Calculated properties

Q: What does transition-state theory on optB88-vdW//r²SCAN+rVV10 give for the reaction Mo(CO)6 → Mo(CO)5* + CO* at a full inhibitor layer of aniline (bound by aniline → C6H6N* + ½ H2; 2.6 per nm²) on bare Mo(110) surface (1.54 nm² cell, gas at 10 Pa) (remark: not checked against measurements; with estimated vibrations)?
A: The log10 of the site-normalized net reaction rate in s⁻¹ at 150 °C, with competing channels neglected is -13.8, the log10 of the site-normalized net reaction rate in s⁻¹ at 250 °C, with competing channels neglected is -11.8 and the log10 of the site-normalized net reaction rate in s⁻¹ at 350 °C, with competing channels neglected is -10.6.